DFT results

near-interface Si dangling bond with three Si back-bonds at Si2N2O/Si(001), at a depth of 1.0 Å in the Si from interface 2 by DFT-HSE06 (remark: one site in one model) => total spin magnetization in charge state +1 0.00 μ_B, length of the shortest bond formed by the Si atom, with Si, in the +1 charge state 2.321 Å, IAO charge on the silicon atom (q = +1) 0.24 e
one F atom on free-standing monolayer 1H-MoS2 with O in place of one S of the upper face, where it lands from below by HSE06-D3(BJ) on r2SCAN+rVV10 geometries => net magnetic moment 1 μ_B, calculated electronic bandgap at the Gamma point (periodic sheet, 81 atoms) 1.45 eV